| Formula | Case | Theory | Remark | Result |
|---|---|---|---|---|
| formation of neutral [Mn(C2O4)(H2O)4] and H⁺ from the [Mn(C2HO4)(H2O)4]⁺ cation in water | ligand, in any protonation state: oxalate | PBE0-D3(BJ)/SMD//B3LYP-D4 with no outer waters and a literature proton hydration energy | the same calculation in ωB97M-V/SMD missed its lab check; the method's mean absolute error on like measurements is 4.1 log units | pKa at 25 °C 1.2 |
| [B(C2H4NO2)(OH)2](aq) + H2O ⇌ [B(C2H4NO2)(OH)3]⁻(aq) + H⁺(aq) | ligand, in any protonation state: glycinate | ωB97M-V/C-PCM//B3LYP-D4 with no outer waters and a literature proton hydration energy | the same calculation in ωB97M-V/SMD missed its lab check | pKa at 25 °C 12.9 |
| aqueous dissociation ([Pb(C2H7NO)(H2O)4]^2+ = [Pb(C2H7NO)(OH)]^+ + 3 H2O + H^+) | ligand, in any protonation state: ethanolamine | ωB97M-V/SMD//B3LYP-D4 with no outer waters and a literature proton hydration energy | this method missed its lab check; the method's mean absolute error on like measurements is 4.1 log units | pKa at 25 °C 4.4; standard Gibbs energy of reaction at 25 °C 25.1 kJ/mol |
| formation of neutral [Hg(SO4)(H2O)5] and H⁺ from the [Hg(HSO4)(H2O)5]⁺ cation in water | ligand, in any protonation state: sulfate | LC-ωPBE-D3(BJ)/SMD//B3LYP-D4 with no outer waters and a literature proton hydration energy | the same calculation in ωB97M-V/SMD missed its lab check; the method's mean absolute error on like measurements is 4.1 log units | pKa at 25 °C -0.7 |
| formation of neutral [Pd(C5H7O2)(OH)(H2O)] and H⁺ from the [Pd(C5H7O2)(H2O)2]⁺ cation in water | ligand, in any protonation state: acetylacetonate | DLPNO-CCSD(T)/CBS//B3LYP-D4 plus ωB97M-V/SMD solvation with no outer waters and a literature proton hydration energy | the same calculation in ωB97M-V/SMD missed its lab check; the method's mean absolute error on like measurements is 4.4 log units; a structure keeps a stray imaginary mode | pKa at 25 °C 4.9 |
| [Au(C2H3O2)(H2O)] = [Au(C2H3O2)(OH)]⁻ + H⁺ in aqueous solution | ligand, in any protonation state: acetate | DLPNO-CCSD(T)/CBS//B3LYP-D4 plus ωB97M-V/SMD solvation with no outer waters and a literature proton hydration energy | the same calculation in ωB97M-V/SMD missed its lab check; the method's mean absolute error on like measurements is 4.4 log units | pKa at 25 °C 5.2 |
| dissociation of aqueous [Co(HSO4)(H2O)5]²⁺ into [Co(SO4)(H2O)5]⁺ and H⁺ | ligand, in any protonation state: sulfate | ωB97M-V/SMD//B3LYP-D4 with 12 explicit outer waters | this method missed its lab check; the method's mean absolute error on like measurements is 1.6 log units | pKa at 25 °C -7.3; standard Gibbs energy of reaction at 25 °C -41.7 kJ/mol |
| [Ba(C4H5O6)(H2O)8]⁺(aq) ⇌ [Ba(C4H4O6)(H2O)6](aq) + 2 H2O + H⁺(aq) | ligand, in any protonation state: L-tartrate | PBE0-D3(BJ)/SMD//B3LYP-D4 with no outer waters and a literature proton hydration energy | the same calculation in ωB97M-V/SMD missed its lab check; the method's mean absolute error on like measurements is 4.1 log units | pKa at 25 °C 3.4 |
| formation of neutral [Sr(C2O4)(H2O)6] and H⁺ from the [Sr(C2HO4)(H2O)6]⁺ cation in water | ligand, in any protonation state: oxalate | r²SCAN-D4/SMD//B3LYP-D4 with no outer waters and a literature proton hydration energy | the same calculation in ωB97M-V/SMD missed its lab check; the method's mean absolute error on like measurements is 4.0 log units | pKa at 25 °C 5.2 |
| acid dissociation [Zr(C6H5O7)(OH)(H2O)4] ⇌ [Zr(C6H5O7)(OH)2(H2O)2]⁻ + H2O + H⁺ in aqueous solution | ligand, in any protonation state: citrate | r²SCAN-D4/SMD//B3LYP-D4 with 12 explicit outer waters | the same calculation in ωB97M-V/SMD missed its lab check; the method's mean absolute error on like measurements is 2.6 log units | pKa at 25 °C 1.3 |
| aqueous dissociation ([Hg(C2H3N3)(H2O)5]^2+ = [Hg(C2H3N3)(OH)(H2O)]^+ + 3 H2O + H^+) | ligand, in any protonation state: 1,2,4-triazole | LC-ωPBE-D3(BJ)/SMD//B3LYP-D4 with no outer waters and a literature proton hydration energy | the same calculation in ωB97M-V/SMD missed its lab check; the method's mean absolute error on like measurements is 4.1 log units | pKa at 25 °C -5.7 |
| formation of neutral [Pd(C2H4NO2)(OH)(H2O)] and H⁺ from the [Pd(C2H4NO2)(H2O)2]⁺ cation in water | ligand, in any protonation state: glycinate | r²SCAN-D4/SMD//B3LYP-D4 with 12 explicit outer waters | the same calculation in ωB97M-V/SMD missed its lab check; the method's mean absolute error on like measurements is 2.6 log units | pKa at 25 °C 4.3 |
| dissociation of [Pd(C2HO4)(H2O)3]⁺ into [Pd(C2O4)(H2O)2], H2O and H⁺ in water | ligand, in any protonation state: oxalate | r²SCAN-D4/SMD//B3LYP-D4 with no outer waters and a literature proton hydration energy | the same calculation in ωB97M-V/SMD missed its lab check; the method's mean absolute error on like measurements is 4.0 log units | pKa at 25 °C -8.4 |
| the aqueous equilibrium [Cu(CH2N5)2(H2O)3] ⇌ [Cu(CH2N5)2(OH)(H2O)2]⁻ + H⁺ | ligand, in any protonation state: 5-aminotetrazolate | r²SCAN-D4/SMD//B3LYP-D4 with no outer waters and a literature proton hydration energy | the same calculation in ωB97M-V/SMD missed its lab check; the method's mean absolute error on like measurements is 4.0 log units | pKa at 25 °C 6.8 |
| reaction [Ta(C6H5O7)(OH)3]⁻(aq) ⇌ [TaO(C6H5O7)(OH)2]²⁻(aq) + H⁺(aq) | ligand, in any protonation state: citrate | ωB97M-V/SMD//B3LYP-D4 with 12 explicit outer waters | this method missed its lab check; the method's mean absolute error on like measurements is 1.6 log units | pKa at 25 °C 6.2; standard Gibbs energy of reaction at 25 °C 35.1 kJ/mol |
| conversion of aqueous [Sc(C3H2O4)(H2O)4]⁺ and H2O into [Sc(C3H2O4)(OH)(H2O)4] and H⁺ | ligand, in any protonation state: malonate | ωB97M-V/SMD//B3LYP-D4 with 12 explicit outer waters | this method missed its lab check; the method's mean absolute error on like measurements is 1.6 log units | pKa at 25 °C 6.6; standard Gibbs energy of reaction at 25 °C 37.8 kJ/mol |